{"formula": "Mo at the coincidence interface of Ir(111) with Ti-terminated TiN(111)", "case": "most stable site, one solute atom per 1.02 nm², matched at 16:13 surface cells, rotated by 13.9°, TiN strained by 0.8% and 0.8%", "xc": "DFT (r2SCAN)", "remark": "an idealized interface, with no sites tried inside the TiN", "nearest Ir neighbour distance from the Mo solute [Å]": 2.68, "Bader charge on the Mo solute atom [e]": 1.20, "local magnetic moment of the Mo solute from Hirshfeld analysis [μ_B]": 0.00, "Voronoi atomic volume of segregated Mo [Å^3]": 14.2}